Computed values

Compound & Space group & System & Functional & Result \\
\hline
monoclinic Fe$_{5}$PdSb$_{4}$ & Cm & (001) slab & DFT-r2SCAN & surface energy per unit area 0.50 J/m² \\
monoclinic CoTa$_{2}$O$_{7}$ & C2/m & - & r²SCAN+U+rVV10 & net magnetization 0.00 Bohr magnetons per atom \\
orthorhombic YCo$_{10}$Al$_{2}$ & Immm & - & DFT-r2SCAN & G 59 GPa; modulus of elasticity 157 GPa \\
tetragonal FePd & I4$_{1}$/amd & (213) slab & DFT-r2SCAN & WF 4.40 eV \\